Formula  Case  Functional  Remark  Work function [eV]
Zr2HfSnTe8  atomically thin sheet, in-plane ε_xx = ε_yy = -1.6%  DFT-PBE  -  5.06
TaSe2  atomically thin sheet, at the lattice parameters of VSe2  DFT (LDA)  -  5.08
TaMoS4  atomically thin sheet, in-plane ε_xx = ε_yy = +1.5%  DFT-PBE  -  6.01
MoPtSe2Te2  atomically thin sheet  DFT-HSE06  doubtful: this k-mesh is coarse for a metal  4.44
ZrTiP2Cl2  atomically thin sheet, in-plane ε_xx = ε_yy = +0.5%  DFT-PBEsol  doubtful  5.53
WCSe  atomically thin sheet  DFT-PBEsol  -  4.09
Sn4Se3STe4  atomically thin sheet, in-plane ε_xx = ε_yy = +2%  r2SCAN+D3(BJ)  doubtful  5.82
SnNiBr4  sheet, on the lattice of CoNiBr4  WC  -  5.21
SnSSe  atomically thin sheet, at the lattice parameters of WSSe  DFT (LDA)  -  5.35
NbMoTe4  sheet  DFT-r2SCAN  -  5.10
MoReSe4  atomically thin sheet  DFT-PBE  -  4.27
Ga2Ge2S5  atomically thin sheet  DFT (LDA)  -  5.74
HfTi3Se6S2  atomically thin sheet  DFT-PBE  doubtful  5.30
HfNbSe2Te2  sheet  DFT-PBEsol  doubtful  4.55
SnMoSe4  sheet, on the lattice of SnMoS4  DFT (LDA)  -  5.24
HfTiSe2Te2  sheet, +1.5% uniaxial strain along a shortest lattice vector, other dimensions held  DFT-PBE  doubtful  4.85
BiNbSe4  atomically thin sheet, uniaxial strain ε_yy = +0.75%, y in-plane and ⊥ shortest lattice vector  DFT-PBE  -  5.75
MoReTe4  atomically thin sheet  DFT-PBE  -  4.35
FeSe  atomically thin sheet  DFT-PBE  doubtful  4.36
WReO6  atomically thin sheet, in-plane ε_xx = ε_yy = +4.8%  DFT-r2SCAN  doubtful  5.84
WTeSe6  sheet  DFT-PBE  doubtful  5.27
WVSe2Te2  sheet, +6% uniaxial strain along a shortest lattice vector  DFT-PBEsol  doubtful  4.84
HfSnS2Te2  atomically thin sheet  DFT-r2SCAN  doubtful  5.45
SnSeTe  atomically thin sheet  DFT (LDA)  doubtful  5.46
HfWSe4  atomically thin sheet  PBEsol+SOC  doubtful  4.91
TaNbMo2Se8  atomically thin sheet, uniaxial strain ε_yy = -0.75%, y in-plane and ⊥ shortest lattice vector  DFT-PBE  -  5.44
TaWS4  atomically thin sheet, in-plane ε_xx = ε_yy = +1.5%  DFT (LDA)  -  6.22
VOCl  sheet  AM05  -  5.01
TaS2  atomically thin sheet  DFT-PBEsol  -  5.98
TiMoTe4  atomically thin sheet  DFT-PBE  doubtful  5.10
ZrTiSnTe6  atomically thin sheet  DFT-PBEsol  -  5.08
Hf2SSe2Te  atomically thin sheet  DFT-PBE  doubtful  4.90